## monoclinic C₂₀H₁₄N₂S₆ (space group P2₁/c), at a pressure of 3 GPa
HSE06+D3(BJ) results
lowest ω_opt(Γ) (< 0 if imaginary): 43.85 1/cm

## rhombohedral KScSSe (space group R3m)
MACE-MPA-0 (machine-learned potential) results
lowest ω_opt(Γ) (< 0 if imaginary): 101.9 1/cm

## trigonal KCdInCl₆ (space group P312)
PET-MAD-S 1.6+D3(BJ) (machine-learned potential) results
lowest ω_opt(Γ) (< 0 if imaginary): 48.90 1/cm

## monoclinic Sr₂Fe₂BiSbN (space group Cm)
PET-OMat-S (machine-learned potential) results
lowest ω_opt(Γ) (< 0 if imaginary): 65.57 1/cm

## cubic VRhTe (space group F4̄3m)
r2SCAN results
lowest ω_opt(Γ) (< 0 if imaginary): 161.4 1/cm

## orthorhombic TiTaNiSi₃ (space group Amm2)
MACE-MPA-0 (machine-learned potential) results
lowest ω_opt(Γ) (< 0 if imaginary): 104.7 1/cm

## hexagonal TiPdAl (space group P6₃/mmc)
PET-OMat-S (machine-learned potential) results
lowest ω_opt(Γ) (< 0 if imaginary): 72.28 1/cm

## Pd4CuIn (space group F-43m)
PBEsol results
lowest ω_opt(Γ) (< 0 if imaginary): -75.31 1/cm

## tetragonal BeIn₂SiN₄ (space group I4̄2m)
PET-OMat-S (machine-learned potential) results
lowest ω_opt(Γ) (< 0 if imaginary): 153.7 1/cm

## Sc6PtSe2 (space group P-62m)
PET-OMAD-S (machine-learned potential) results
lowest ω_opt(Γ) (< 0 if imaginary): 67.96 1/cm

## tetragonal Sc₃Cu₄ (space group I4/mmm)
SevenNet-0 (machine-learned potential) results
lowest ω_opt(Γ) (< 0 if imaginary): 77.83 1/cm

## Mo3Ru4Zn (space group R-3m)
PET-OMat-S (machine-learned potential) results
lowest ω_opt(Γ) (< 0 if imaginary): 54.40 1/cm

## Sr4Au3Sb (space group I4/mmm)
r2SCAN results
lowest ω_opt(Γ) (< 0 if imaginary): 34.74 1/cm

## rhombohedral InAlSe₂ (space group R3̄m)
optB88-vdW results
lowest ω_opt(Γ) (< 0 if imaginary): 37.87 1/cm

## monoclinic TiNbPd₄ (space group C2/m)
MACE-MPA-0 (machine-learned potential) results
lowest ω_opt(Γ) (< 0 if imaginary): 76.24 1/cm

## FrRb2Ag3Sb2 (space group R-3m)
PET-MAD-S 1.6 (machine-learned potential) results
lowest ω_opt(Γ) (< 0 if imaginary): 31.81 1/cm